With r2SCAN+D3(BJ), we obtain for triclinic C5H4N2O3S2 in #2 (P = 0.5 GPa) (remark: without LO-TO splitting) a highest Γ-point phonon frequency of 3553 cm^-1. Calculations on monoclinic RhCu5 in #10 with MACE-MPA-0 (machine-learned potential) (remark: without LO-TO splitting) yield a highest Γ-point phonon frequency of 243 cm^-1.